Simulation summary

a near-interface V_As at the cation-terminated In0.5Ga0.5As(001)/Al2O3 interface (in the In0.5Ga0.5As slab, 4.8 Å away from its lower cation-terminated (001) boundary with Al2O3 (interface no. 2), bonded neighbours 2 Ga and 2 In) was studied in hybrid DFT (HSE06) (remark: one site in one model; a metastable level; this method missed its lab check), where its transition level above valence band of In0.5Ga0.5As (+3/+2) equals 0.15 eV, its transition level below conduction band of In0.5Ga0.5As (+3/+2) equals 0.37 eV, its transition level above valence band of amorphous Al2O3 (+3/+2) equals 2.06 eV, its transition level below conduction band of amorphous Al2O3 (+3/+2) equals 3.38 eV, its transition level above valence band of In0.5Ga0.5As (0/-1) equals 0.52 eV and its transition level below conduction band of In0.5Ga0.5As (0/-1) equals 0.00 eV.